Computed values

Within DFT-r2SCAN, an In atom (bonded to 6 O; 3.37 Å from the defect) at an O vacancy holding two H (charge +2; as one H on metal and a hydroxyl; the missing O was bonded to 3 In and 1 Zn; nearest metals In at 1.8 Å, Zn at 2.0 Å, In at 2.4 Å, In at 2.6 Å and Ga at 3.5 Å) in amorphous InGaZnO4 (remark: not checked against measurements; a learned potential made the glass; includes a lasting rearrangement of the glass; without the cell's charged background, about 0.2 eV higher per unit of positive charge; with the core hole its sign may differ) is found to have an In 1s binding energy shift without final-state effects, relative to the In average in the defect-free film of -0.41 eV and an initial-state indium 1s core-electron binding energy minus that of the same atom without the defect of 0.10 eV.